r2SCAN meta-GGA gives Ir<sub>2</sub>Co<sub>3</sub> (space group I4/mmm, no. 139) (remark: doubtful) a shear modulus (Hill average) of 115.4 GPa, a Young's modulus (Hill average) of 302.3 GPa, an elastic constant C11 of 406.5 GPa, an elastic constant C12 of 141.6 GPa, an elastic constant C13 of 239.4 GPa and an elastic constant C33 of 325.4 GPa.

MACE-MPA-0 (machine-learned potential) predicts that Cu<sub>2</sub>CdSnSe<sub>3</sub>Te (space group Cm, no. 8) has a shear modulus (Hill average) of 16.12 GPa, a Young's modulus (Hill average) of 43.32 GPa and a Poisson's ratio (Hill average) of 0.344.